First-principles data

We ran r²SCAN on Ba3CrN4 (Pnma) and found that its effective mass of electrons along the crystallographic a axis is 1.2 m₀, its effective electron mass in the b direction is 1.8 m₀ and its electron mass parallel to the c-axis is 2.0 m₀.
When CuMg(SeO3)2 (C2/m) is calculated with HSE, the calculated direct gap E_g^dir is 3.84 eV.
We ran r²SCAN on monoclinic Rb2AuF6 (C2/m, no. 12) and found that its electron effective mass m* is 5.20 m₀.
When orthorhombic RbSnF3 (Pmmn, no. 59) is calculated with r2SCAN+rVV10, the m*_h,a is 1.5 m₀, the hole effective mass along [010] is 2.4 m₀ and the hole eff. mass (c direction) is 32 m₀.
When monoclinic CuAlI2Cl2 (C2, no. 5) is calculated with r2SCAN+rVV10, the electron effective mass m* is 0.40 m₀.
We ran r²SCAN on tetragonal VPt2Zn (I4/mmm, no. 139) and found that its N(E_F) with SOC is 0.63 per eV per atom and its cohesive energy per atom with spin-orbit coupling (SOC) is 4.69 eV per atom.
We ran r²SCAN on monoclinic RuZn13 (C2/m, no. 12) and found that its avg. Bader charge (Ru) is -0.81 e and its avg. Bader charge (Zn) is 0.06 e.
When tetragonal Zr2Pt9Zn (P4/mmm, no. 123) is calculated with r²SCAN, the Zr 4d PDOS per atom integrated over occupied states is 2.9, the centre of gravity of the occupied Zr 4d states with respect to the Fermi energy is -3.67 eV, the Pt 5d PDOS per atom integrated over occupied states is 9.0, the centre of gravity of the occupied Pt 5d states with respect to the Fermi energy is -3.47 eV, the Zn 3d PDOS per atom integrated over occupied states is 10 and the centre of gravity of the occupied Zn 3d states with respect to the Fermi energy is -7.02 eV.
When CeCo4B4-type erbium rhodium boride is calculated with r²SCAN, the formation energy is -0.65 eV per atom.
When triclinic K9Sm3Si12O32F2 (P-1, no. 2) is calculated with r²SCAN, the hole eff. mass (3° from a) is 2.8 m₀ and the hole effective mass at 4° from the normal to the ac plane is 38 m₀.
We ran r²SCAN on orthorhombic Y5PtIn2 (Pbam, no. 55) and found that its formation energy is -0.71 eV per atom.
We ran r²SCAN on monoclinic Sr2CaWO6 (C2/m, no. 12) and found that its size of the Ca NMR quadrupolar coupling C_Q is 1.35 MHz, its highest NQR transition frequency for Ca is 0.289 MHz, its electric field gradient (EFG) V_zz at tungsten nuclei is 2.99 ×10²¹ V/m² and its η_Q(W) is 0.91.